compound & case & functional & remark & result \\
\hline
NHNH adsorbed on Mo(110) & - & optB88-vdW//rev-vdW-DF2 & the same calculation in rev-vdW-DF2 missed its lab check & adsorption energy (negative if bound) -3.67 eV; formation energy (against NH3(g) and H2(g)) -0.49 eV \\
near-interfacial O-site N in a heterostructure of amorphous Al2O3 on bixbyite-phase In2O3(001) & 7.2 Å from interface 1, on the bixbyite In2O3 side & r2SCAN meta-GGA & one site in one model; includes a wider rearrangement of the stack; the same calculation in HSE06 missed its lab check & transition level above valence band of bixbyite In2O3 (+3/+2) 0.32 eV \\
vacancy-compensated antipolar Pbca-Hf0.5Zr0.5O2 (12.5 cation% Y, 6.25 cation% Ce, 3.12% of O sites vacant) & fully relaxed, single Hf13Zr13Y4Ce2O62 SQS & r2SCAN meta-GGA & - & shortest edge of the pseudocubic cell 5.111 Å; middle edge of the pseudocubic cell 5.159 Å; longest edge of the pseudocubic cell 5.281 Å \\
arsenic–gold neutral-atom pair in isolation & lowest-energy electronic solution found, vs. two non-interacting atoms & scalar-relativistic Hartree-Fock & not checked against measurements & interaction energy (1.4 Å apart) 33.86 eV; interaction energy (1.5 Å apart) 21.23 eV; interaction energy (1.6 Å apart) 13.12 eV; interaction energy (1.8 Å apart) 4.511 eV; interaction energy (2 Å apart) 0.993 eV; interaction energy (2.2 Å apart) -0.316 eV \\